Calculated properties

With r2SCAN+rVV10, we obtain for Pd5Mg4Sb4 (#160) a volumetric mass density of 7.33 g/cm³, an energy relative to competing phases of 8 meV atom⁻¹, a cohesive energy of 3.76 eV per atom and a DOS at the Fermi level of 0.35 per eV per atom.
Calculations on Cd5Y2O8 (#71) with r2SCAN yield a volumetric mass density of 6.84 g/cm³, an energy relative to competing phases of 134 meV atom⁻¹ and a cohesive energy of 4.41 eV per atom.
Calculations on TiBa2S4 (#62) with r2SCAN yield a volumetric mass density of 3.83 g/cm³, an energy relative to competing phases of -15 meV atom⁻¹ and a cohesive energy of 5.06 eV per atom.
With r2SCANh, we obtain for GdHf16Ta(CN2)9N18 (P3m1) a volumetric mass density of 8.14 g/cm³ and an energy relative to competing phases of 18 meV atom⁻¹.
With r2SCAN, we obtain for W6Na2N9 (#189) a volumetric mass density of 11.08 g/cm³, an energy relative to competing phases of -15 meV atom⁻¹, a cohesive energy of 6.04 eV per atom and a DOS at the Fermi level of 0.14 per eV per atom.
Calculations on SnGe7 (#215) with r2SCAN yield a volumetric mass density of 5.35 g/cm³, an energy relative to competing phases of 35 meV atom⁻¹ and a cohesive energy of 3.77 eV per atom.
With r2SCAN, we obtain for arsenic anhydride (As2O5) (#14) a volumetric mass density of 4.78 g/cm³, an energy relative to competing phases of 60 meV atom⁻¹ and a cohesive energy of 4.00 eV per atom. In experiments on As2O5 (P212121), the cohesive energy is 4.32 eV per atom. In experiments on As2O5 (phase not stated), the density is 4.32 g/cm³ (amorphous powder).
With r2SCAN, we obtain for Sn16NbY7 (#2) a volumetric mass density of 7.06 g/cm³, an energy relative to competing phases of 33 meV atom⁻¹, a cohesive energy of 4.19 eV per atom and a DOS at the Fermi level of 0.39 per eV per atom.
With PBEsol, we obtain for Nb2Si (#180) a volumetric mass density of 7.40 g/cm³, an energy relative to competing phases of 28 meV atom⁻¹ and a DOS at the Fermi level of 0.66 per eV per atom.
Calculations on TcSn2La12SrO24 (#148) with HSEsol yield a volumetric mass density of 6.10 g/cm³ and an energy relative to competing phases of 99 meV atom⁻¹.
Calculations on Be3S2H2Se2 (#43) with r2SCAN+rVV10 yield a volumetric mass density of 2.92 g/cm³, an energy relative to competing phases of 40 meV atom⁻¹ and a cohesive energy of 3.82 eV per atom.
Calculations on Hf3GeB4 (#187) with r2SCAN yield a volumetric mass density of 11.19 g/cm³, an energy relative to competing phases of 45 meV atom⁻¹, a cohesive energy of 6.90 eV per atom and a DOS at the Fermi level of 0.17 per eV per atom.
Calculations on Al4Rb5Si4 (#65) with PBEsol yield a volumetric mass density of 2.09 g/cm³, an energy relative to competing phases of 23 meV atom⁻¹ and a DOS at the Fermi level of 0.32 per eV per atom.
Calculations on Hf2O2SeS (P21) with r2SCAN yield a volumetric mass density of 8.76 g/cm³, an energy relative to competing phases of 37 meV atom⁻¹ and a cohesive energy of 6.69 eV per atom.
With r2SCAN, we obtain for AlInAuAgTh (#129) a volumetric mass density of 10.39 g/cm³, a cohesive energy of 4.14 eV per atom and a DOS at the Fermi level of 0.386 per eV per atom.
Calculations on zinc hexafluorostannate (ZnSnF6) (#148) with r2SCAN yield a volumetric mass density of 4.66 g/cm³, an energy relative to competing phases of -78 meV atom⁻¹ and a cohesive energy of 3.94 eV per atom.